Simulation summary

amorphous mixed oxide of indium, gallium and zinc in the atomic proportions 3:1:2, In atom (with a share of the trapped electrons; neighbours O at 2.12, 2.22 and 2.26 Å; nearest metal Zn at 3.05 Å; 1.47 Å from the defect) at an O vacancy with one H 2.8 Å away (charge -1; as H on metal; the missing O was bonded to 2 In, 1 Ga and 1 Zn; the metals nearest to the vacant site are In at 1.5 Å, In at 2.1 Å, Zn at 2.2 Å, Ga at 2.2 Å and Ga at 3.4 Å)
functional: r2SCAN
remark: not checked against measurements; a learned potential made the glass; metals trap two of the electrons, and in HSE06 such forms are almost never as stable as charge +1; without the cell's charged background, about 0.2 eV higher per unit of positive charge; with the core hole its sign may differ
initial-state In 1s binding-energy shift (relative to its element's mean in the defect-free film): 0.47 eV
initial-state In 1s binding-energy shift (relative to the same atom without the defect): 0.03 eV

O vacancy with added H and OH near the interface of SiO2 on Si(001) (model 3), in the silicon, 0.3 Å away from interface 1
functional: r2SCAN
remark: one site in one model; this method missed its lab check
O-H bond length (charge state 0): 0.967 Å
harmonic O-H stretch wavenumber (charge state 0): 3726 cm-1
anharmonic O-H stretch wavenumber (charge state 0): 3542 cm-1
harmonic O-D stretch wavenumber (charge state 0): 2713 cm-1
anharmonic O-D stretch wavenumber (charge state 0): 2614 cm-1

the gas-phase ligand exchange CoCp2 + Al(CH3)3 → Co(CH3)Cp + Al(CH3)2Cp
functional: ωB97X-D3(BJ)
Co-C distance (reacting bond in the first reactant): 2.08 Å
Co-C Mayer bond order (reacting bond in the first reactant): 2.18
Hirshfeld charge on the Co in the first reactant: 0.12 e
Al-C distance (reacting bond in the second reactant): 1.96 Å
Al-C Mayer bond order (reacting bond in the second reactant): 1.05
Hirshfeld charge on the Al in the second reactant: 0.59 e

decomposition of SiClF3* into SiF3* and Cl* over Ni/Si-terminated NiSi(010) (lattice constants ordered b < a < c)
functional: r2SCAN+rVV10//rev-vdW-DF2
remark: not checked against measurements
reaction energy (each species adsorbed separately): -1.15 eV

alpha-aluminium oxide (R-3c), germanium-vacancy pair (GeAl–VO), net spin moment: 1 μB for charge 0, 0 μB for charge -1
functional: r2SCAN
remark: such energies were too low in their lab check
vertical emission energy if radiative (electron capture at charge 0): 0.62 eV
vertical photoionization energy (electron release from charge -1): 3.12 eV
vertical emission energy if radiative (hole capture at charge -1): 4.03 eV
vertical photoionization energy (hole release from charge 0): 6.53 eV

4H-carborundum, magnesium-magnesium pair (MgSi–MgSi), 4H polytype, charge -1, spin 3/2, on the hexagonal site of Si and the quasi-cubic site of Si, about C1 symmetry, nucleus: C with 3 Si at 1.82 to 1.84 Å and 1 Mg at 2.10 Å, 3.21 Å from the atom with the most spin
functional: r2SCAN on HSE06 geometries
remark: in a test radical the isotropic part was over 25% off the all-electron value
isotropic ¹³C hyperfine coupling a: 11.8 MHz
axial ¹³C hyperfine coupling b (A∥ = a + 2b): 5.74 MHz

NiAl (CsCl structure) Σ3 (111)[1-10] STGB containing Zn substituted for Ni, boundary loaded with 3.52 solute atoms per nm²
functional: PBEsol + Landauer transport
remark: the same calculation in r2SCAN missed its lab check on pure metals' clean boundaries; may not be converged
specific resistance added to the clean boundary's: 0.108 fΩ m²
specific resistance: 0.787 fΩ m²
mean electron reflection probability: 46.0 %
Landauer conductance per area: 0.5850 ×10¹⁵ S/m²

a shorted capacitor of polar (Pca21) Hf0.5Zr0.5O2 (001) between RuAl(110) electrodes, 8 cation planes thick, ordered alloy, CsCl-type RuAl strained to fit the film, abrupt single-domain model, polarization counted from cubic fluorite, with 1 O added for each outermost cation at its top interface, polarized away from the top interface
functional: HSE06 band edges on the r2SCAN+rVV10 line-up
remark: this method missed its lab check; an electrode reconstructed
electron barrier (interface that the polarization points away from): 2.11 eV
electron barrier (interface that the polarization points toward): 2.17 eV
hole barrier (interface that the polarization points away from): 3.67 eV
hole barrier (interface that the polarization points toward): 3.61 eV

amorphous In-Ga oxide (In:Ga = 1:2), O atom (bonded to 1 In and 2 Ga; to 2 In and 2 Ga without the defect; 3.27 Å from the defect) at an O vacancy holding one H (charge -1; as H on metal; the missing O was bonded to 1 In and 2 Ga; nearest metals Ga at 1.8 Å, In at 2.1 Å, Ga at 2.4 Å, In at 3.0 Å and Ga at 3.6 Å)
functional: r2SCAN
remark: not checked against measurements; a learned potential made the glass; it may ionize in a larger cell; metals trap two of the electrons, and in HSE06 such forms are almost never as stable as charge +1; without the cell's charged background, about 0.2 eV higher per unit of positive charge; with the core hole its sign may differ
initial-state O 1s binding-energy shift (relative to its element's mean in the defect-free film): 0.21 eV
initial-state O 1s binding-energy shift (relative to the same atom without the defect): -0.35 eV

AlAs (space group F-43m) doped with 3.4×10²⁰ cm⁻³ Sn occupying 1.56% of the Al sublattice, neutral dopants in a periodic supercell, undoped r2SCAN lattice parameters, without SOC
functional: r2SCAN
remark: not checked against measurements; its carriers are neither clearly free nor bound
band velocity relative to the undoped band's (corrected for the array's band folding, conduction band, at the level that one electron per dopant would reach): 0.93
spectral weight kept by the unfolded band (conduction band, at the level that one electron per dopant would reach): 84 %
share of the band on Sn (conduction band, at the level that one electron per dopant would reach): 12 %
share of the band on the replaced atom before doping (conduction band, at the level that one electron per dopant would reach): 0.9 %

vitreous LaAlO3, reaction La-O + CH3OH → La-OCH3 + H-O of one molecule with one La-O bond, typical-bond average, N = 3
functional: r2SCAN+rVV10
remark: this method missed its lab check on reaction energies; a learned potential made the glass; the search is unsure in glasses with a metal; many such bonds gave no path; at some sites the attacked bond doesn't fully break; at some sites it includes a lasting rearrangement of the glass
reaction energy (from the free gas and the empty glass, negative if favourable): 1.56 eV

zircon-type hafnium orthosilicate, aluminum-titanium pair (AlSi–TiHf), charge +2, spin 3/2, about C1 symmetry, nucleus: O with 1 Al at 1.79 Å and 1 Ti at 1.97 Å, 2.81 Å from the atom with the most spin
functional: HSE06
principal ¹⁷O hyperfine value (smallest in size): 3.74 MHz
principal ¹⁷O hyperfine value (middle in size): 11.7 MHz
principal ¹⁷O hyperfine value (largest in size): -90.1 MHz
core-polarization part of the isotropic ¹⁷O hyperfine coupling: 31.9 MHz

gaseous Al(allyl)3, name: tris(allyl)aluminium
functional: binary-encounter-Bethe (BEB) theory on G0W0 levels//ωB97X-D3(BJ)
remark: not checked against measurements
electron-impact ionization rate coefficient (Maxwellian electrons, kT = 2 eV): 1.1e-15 m³/s
electron-impact ionization rate coefficient (Maxwellian electrons, kT = 3 eV): 7.4e-15 m³/s
electron-impact ionization rate coefficient (Maxwellian electrons, kT = 5 eV): 4.3e-14 m³/s
electron-impact ionization rate coefficient (Maxwellian electrons, kT = 10 eV): 2.1e-13 m³/s

amorphous mixed oxide of indium, gallium and zinc in the atomic proportions 1:4:1, O atom (bonded to 3 Ga at 1.88 to 2.00 Å), pristine, quenched model 3
functional: LAK on r2SCAN geometries
remark: such values missed their lab check; a learned potential made the glass
quadrupole coupling C_Q of ¹⁷O: 4.13 MHz

gas-phase ligand exchange between SiCl2(CH2CH3)2 and Zn(C2H5)2 to form SiCl(CH2CH3)3 and Zn(C2H5)Cl
functional: r2SCAN-D4//ωB97X-D3(BJ)
remark: not checked against measurements
activation enthalpy at 298 K (from separated reactants, singlet path): 105.3 kJ/mol

amorphous Al2SiO5, reaction Al-O + H2 → Al-H + H-O of one molecule with one Al-O bond, at one 1.74 Å bond picked as typical, with the attacked Al bonded to 4 O, and the leaving O to 3 Al at angles of 100° and 129° to the bond
functional: transition-state theory on r2SCAN+rVV10
remark: not checked against measurements; a learned potential made the glass; other bonds change too; the search is unsure in glasses with a metal; the attacked bond doesn't fully break; a higher saddle may lie on the way; no tunnelling or back reaction
log10 of the rate constant in s⁻¹ (once the molecule is beside the bond, 400 °C): 2.0
log10 of the rate per bond in s⁻¹ (in equilibrium with the gas at 1 bar, 400 °C): -13.6
log10 of the rate constant in s⁻¹ (once the molecule is beside the bond, 900 °C): 6.4
log10 of the rate per bond in s⁻¹ (in equilibrium with the gas at 1 bar, 900 °C): -5.2